First-principles data

amorphous indium gallium zinc oxide with an atomic ratio of In:Ga:Zn = 1:1:4, O atom (bonded to 4 Zn; 3.36 Å from the defect) at interstitial H (charge -1; as H on metal; nearest metals Zn at 1.7 Å, Zn at 1.8 Å, Zn at 2.4 Å, Zn at 2.6 Å and Zn at 2.6 Å)
functional: r2SCAN meta-GGA
remark: such values missed their lab check; a learned potential made the glass; usually not the lowest form at this charge
C_Q(¹⁷O): -2.59 MHz
quadrupole asymmetry parameter η: 0.52

In2O3 in the amorphous phase, O atom (bonded to 4 In; 3.18 Å from the defect) at an O vacancy (charge +2; the missing O was bonded to 4 In; nearest metals In at 2.1 Å, In at 2.2 Å, In at 2.9 Å, In at 3.0 Å and In at 3.9 Å)
functional: LAK on r2SCAN geometries
remark: such values missed their lab check; a learned potential made the glass
C_Q(¹⁷O): -3.10 MHz